{"formula": "ZnGeO3", "sg": "C2/c", "xc": "r²SCAN", "rms displacement along one axis at 0 K (Zn) [Å]": 0.043, "rms displacement along one axis at 0 K (Ge) [Å]": 0.035, "rms displacement along one axis at 0 K (O) [Å]": 0.055}
{"formula": "pyrite-type MgSe2", "sg": "Pa-3", "case": "p-type carriers", "xc": "r2SCAN with spin–orbit coupling", "Seebeck coefficient at 300 K (doping 1e+18 per cm³) [μV/K]": 636, "Seebeck coefficient at 300 K (doping 1e+19 per cm³) [μV/K]": 438, "Seebeck coefficient at 300 K (doping 1e+20 per cm³) [μV/K]": 243, "Seebeck coefficient at 300 K (doping 1e+21 per cm³) [μV/K]": 74}
{"formula": "Tb2S3", "sg": "Pnma", "case": "at 300 K", "xc": "r²SCAN", "lattice thermal conductivity (a) [W/(m K)]": 2.9, "lattice thermal conductivity (b) [W/(m K)]": 4.5, "lattice thermal conductivity (c) [W/(m K)]": 2.9}
{"formula": "MnAsSe4", "sg": "C2/m", "xc": "r2SCAN+rVV10", "highest mode slope [cm-1/GPa]": 2.7, "highest mode Gruneisen parameter": 0.28, "least Gruneisen parameter of modes from 50 cm-1": -0.2, "bulk modulus [GPa]": 30}
{"formula": "C14H10HgN6S2", "sg": "C2/c", "xc": "r2SCAN+rVV10", "vibrational free energy (50 K) [meV/atom]": 184, "vibrational free energy (100 K) [meV/atom]": 182, "vibrational free energy (200 K) [meV/atom]": 173, "vibrational free energy (298 K) [meV/atom]": 161, "vibrational free energy (600 K) [meV/atom]": 101, "vibrational free energy (1000 K) [meV/atom]": -17}
{"formula": "KCdSb", "sg": "P4/nmm", "xc": "r2SCAN+rVV10", "remark": "may be too low, without LO-TO splitting", "highest phonon frequency [cm-1]": 157}
{"formula": "InGa7As8", "sg": "F-43m", "xc": "r²SCAN", "Frohlich mass (hole) [m_e]": 0.39, "Frohlich mass (electron) [m_e]": 0.044}
{"formula": "MgHgS2", "sg": "P-4m2", "case": "p-type carriers", "xc": "r2SCAN with spin–orbit coupling", "highest power factor over relaxation time (with a coefficient of at least 100 microvolt per K, 300 K) [×10¹⁰ W/(m K² s)]": 12}
{"formula": "Cd5TeSe4", "sg": "P3m1", "xc": "r2SCAN+rVV10 and r2SCAN", "largest longitudinal e [C/m²]": 0.31, "largest longitudinal d [pC/N]": 7.4, "largest shear d [pC/N]": 11.6, "size of hydrostatic d [pC/N]": 0.2, "largest longitudinal g [mV m/N]": 78.3, "largest thickness coupling k2 [%]": 1.3}
{"formula": "V3AlC", "sg": "Cmcm", "xc": "r²SCAN", "rms displacement at 298 K (V, a) [Å]": 0.059, "rms displacement at 298 K (V, b) [Å]": 0.065, "rms displacement at 298 K (V, c) [Å]": 0.065, "rms displacement at 298 K (Al, a) [Å]": 0.075, "rms displacement at 298 K (Al, b) [Å]": 0.068, "rms displacement at 298 K (Al, c) [Å]": 0.065}
{"formula": "Na5AmO6", "sg": "C2/m", "case": "temp. 300 K", "xc": "r²SCAN", "median free path (heat carriers) [nm]": 10, "median speed (heat carriers) [km/s]": 2.8, "median lifetime (heat carriers) [ps]": 4.4}
{"formula": "LaNiTeO6", "sg": "C2", "xc": "r2SCAN+U and HSE06", "elastic constant (C46) [GPa]": -25.3}
{"formula": "InSbO4", "sg": "Cmmm", "case": "temp. 600 K", "xc": "r²SCAN", "lattice thermal conductivity [W/(m K)]": 15, "isotopically pure lattice thermal conductivity [W/(m K)]": 15, "lattice thermal conductivity in 100 nm grains [W/(m K)]": 10, "lattice thermal diffusivity [mm²/s]": 4.7, "isochoric heat capacity [MJ/(m³ K)]": 3.09, "heat capacity weighted anharmonic linewidth percent of frequency": 2.3}
{"formula": "TiOCl", "sg": "Pmmn", "case": "temp. 600 K", "xc": "r2SCAN+U+rVV10", "median free path (heat carriers) [nm]": 9.2, "median speed (heat carriers) [km/s]": 3.5, "median lifetime (heat carriers) [ps]": 2.8}
{"formula": "PdAlCrO6", "sg": "P42nm", "case": "temp. 300 K", "xc": "r²SCAN", "lattice thermal conductivity (a) [W/(m K)]": 24, "lattice thermal conductivity (b) [W/(m K)]": 24, "lattice thermal conductivity (c) [W/(m K)]": 34}
{"formula": "monoclinic Sr2SiO4", "xc": "r²SCAN", "band edge's slope at 300 K (valence edge at a fixed lattice) [meV/K]": 0.83, "band edge's zero point shift (valence edge at a fixed lattice) [meV]": 389, "band edge's shift at 300 K (valence edge at a fixed lattice) [meV]": 537}